{"compound": "ZnK4P2", "space_group": "R-3m", "system": "+3% shear strain between [0001] and [1-100]", "method": "SCAN", "remark": "doubtful", "hole mass (harmonic mean over directions) [m_e]": 2.730}
{"compound": "ordered Hf0.2Ti0.8N", "space_group": "Immm", "method": "PBE", "volume [Å³/atom]": 10.1}
{"compound": "Ru2LaNaO6", "space_group": "P4/mmm", "method": "r²SCAN", "remark": "doubtful: it includes the strain energy of another functional's geometry", "formation energy [eV/atom]": -1.91}
{"compound": "MgBa2S3", "space_group": "P-6", "method": "SevenNet-0 (machine-learned potential)", "remark": "without LO-TO splitting", "highest zone-center phonon frequency [cm-1]": 346}
{"compound": "AlGa5P2As4", "space_group": "R3", "system": "at 2 GPa", "method": "PBEsol", "volume [Å³/atom]": 21.3}
{"compound": "hafnium germanate (HfGeO4)", "space_group": "Cmmm", "method": "PET-OMat-S (machine-learned potential)", "shear modulus (Hill average) [GPa]": 106.6, "Young's modulus (Hill average) [GPa]": 272.6, "Poisson's ratio (Hill average)": 0.279, "longitudinal speed of sound in a polycrystal [km/s]": 6.700, "transverse speed of sound in a polycrystal [km/s]": 3.709, "elastic Debye temperature [K]": 548.9}
{"compound": "ordered In0.5Sc0.25Al0.25N", "space_group": "P3m1", "method": "PBE", "density [g/cm³]": 5.183, "mean distance to the nearest neighbour [Å]": 2.053, "lattice constant a [Å]": 3.460, "lattice constant c [Å]": 11.05, "mean distance from the Sc site to its 4 nearest neighbours [Å]": 2.094}
{"compound": "4H-silicon carbide", "system": "+1.6% biaxial strain in the (11-20) plane", "method": "EDIP (force field)", "energy relative to the unstrained cell [meV/atom]": 8.033, "mean in-plane stress, positive in tension [GPa]": 7.610}